Computed values

Task: estimate the PBEsol (partly with r2SCAN force constants) + T-matrix and Boltzmann transport result for Ni on Ga's site in beta-Ga2O3 (C2/m) (octahedral Ga site, charge +1, no free-carrier scattering, 1e20 defects/cm³, averaged over directions) (remark: the same calculation in r2SCAN missed its lab check on dopants that give free carriers; the defect's scattering is probably a little low; the change in the bonds probably reaches beyond the atoms calculated).
Answer: LTC at 300 K with a 20 nm boundary MFP 5.43 W/m·K, LTC at 300 K with a 100 nm boundary MFP 8.76 W/m·K and LTC at 300 K with a 1000 nm boundary MFP 13.2 W/m·K

Task: estimate the r2SCAN + T-matrix and Boltzmann transport result for the aluminum interstitial in indium monoarsenide (q = +3, n_def = 1 × 10²⁰ cm⁻³, no scattering by free carriers) (remark: this method missed its lab check on dopants that give free carriers; the defect's scattering is probably a little low; the host's gap nearly or wholly closes in this functional).
Answer: lattice thermal conductivity at 300 K with defect scattering from force-constant changes only (defect mass neglected) 13.7 W/m·K

Task: estimate the r2SCAN + T-matrix and Boltzmann transport result for a molybdenum dopant on a zinc site in zinc monoxide (1 × 10^20 defects per cm^3, each with charge +2 and 2 unpaired electrons, no scattering by free carriers, mean over crystal directions) (remark: this method missed its lab check on dopants that give free carriers; the defect's scattering is probably a little low; leaves out scattering by the defect's spin or reorientation; rough, as an atom is too loosely held to be harmonic; its structure depends on the supercell's size).
Answer: LTC at 300 K with a 20 nm boundary MFP 8.81 W/m·K, LTC at 300 K with a 100 nm boundary MFP 15.2 W/m·K and LTC at 300 K with a 1000 nm boundary MFP 21.8 W/m·K

Q: What does PBEsol (partly with r2SCAN force constants) + T-matrix and Boltzmann transport give for B on In's site in bixbyite In2O3 (Ia-3) (C2-symmetric In site, charge +3, 1 unpaired electron, B relaxed off the site, no free-carrier scattering, 1e20 defects/cm³) (remark: the same calculation in r2SCAN missed its lab check on dopants that give free carriers; the defect's scattering is probably a little low; leaves out scattering by the defect's spin or reorientation; rough, as an atom is too loosely held to be harmonic)?
A: The LTC at 300 K with a 20 nm boundary MFP is 2.81 W/m·K, the LTC at 300 K with a 100 nm boundary MFP is 4.12 W/m·K and the LTC at 300 K with a 1000 nm boundary MFP is 6.57 W/m·K.

Q: What does HSE06 (partly with r2SCAN force constants) + T-matrix and Boltzmann transport give for a vacancy on the Zn sublattice of zinc telluride (q = -2, n_def = 1 × 10²⁰ cm⁻³, no scattering by free carriers) (remark: the same calculation in r2SCAN missed its lab check on dopants that give free carriers; the defect's scattering is probably a little low; a lower structure may have been missed; this charge state may not be the stable one)?
A: The LTC at 300 K with a 20 nm boundary MFP is 2.17 W/m·K, the LTC at 300 K with a 100 nm boundary MFP is 3.84 W/m·K and the LTC at 300 K with a 1000 nm boundary MFP is 6.65 W/m·K.

Q: What does HSE06 (partly with r2SCAN force constants) + T-matrix and Boltzmann transport give for the sodium interstitial in β-trisilicon tetranitride (direction-averaged, q = +1, n_def = 1e20 cm⁻³, carrier-phonon scattering not included) (remark: the same calculation in r2SCAN missed its lab check on dopants that give free carriers; the defect's scattering is probably a little low; this method makes the pure crystal's conductivity far too high; rough, as an atom is too loosely held to be harmonic)?
A: The lattice thermal conductivity at 300 K with defect scattering from force-constant changes only (defect mass neglected) is 146 W/m·K.

Q: What does r2SCAN + T-matrix and Boltzmann transport give for the zinc interstitial in zinc-blende aluminum monophosphide (F-43m) (q = +2, n_def = 1 × 10²⁰ cm⁻³, no scattering by free carriers) (remark: this method missed its lab check on dopants that give free carriers; the defect's scattering is probably a little low)?
A: The LTC at 300 K with a 20 nm boundary MFP is 9.86 W/m·K, the LTC at 300 K with a 100 nm boundary MFP is 18.1 W/m·K and the LTC at 300 K with a 1000 nm boundary MFP is 29.1 W/m·K.

Task: estimate the HSE06 (partly with r2SCAN force constants) + T-matrix and Boltzmann transport result for a tantalum dopant on an aluminum site in aluminium nitride (defect charge +1, spin moment 1 μ_B, scattering by free carriers excluded, direction-averaged) (remark: the same calculation in r2SCAN missed its lab check on dopants that give free carriers; the defect's scattering is probably a little low; leaves out scattering by the defect's spin or reorientation; from a small supercell, whose images affect the defect strongly; the force constants are rough).
Answer: κ_lat(300 K) at a defect concentration of 1×10¹⁷ cm⁻³ 336 W/m·K, phonon thermal conductivity at 300 K and a defect density of 1 × 10¹⁸ cm⁻³ 311 W/m·K, phonon contribution to the thermal conductivity at 300 K with 1 × 10¹⁹ defects per cm³ 233 W/m·K, κ_latt(300 K) at a defect concentration of 1×10²⁰ cm⁻³ 101 W/m·K and lattice thermal conductivity at 300 K for a defect concentration of 1 × 10²¹ cm⁻³ 24.7 W/m·K